First-principles data

DFT-r2SCAN run on orthorhombic K4P2Zn in C2221, (001) biaxial strain, ε∥ = +4.5%, ε⊥ = 0 finished: mean electron mass = 0.27 m_e
MACE-MPA-0+D3(BJ) (machine-learned potential) run on K2NaNb3S9 in P3m1 finished: energy of formation = -1.0 eV/atom
DFT (LDA) run on orthorhombic zinc telluride in Cmcm finished: density of states within about 0.4 eV of the Fermi level = 0.283 states/eV per atom
RPBE run on AlB2-type niobium diboride in P6/mmm finished: theoretical band gap = 0.0 eV; vs experiment: band gap = 0 eV (AlB2 type, a metal, no gap)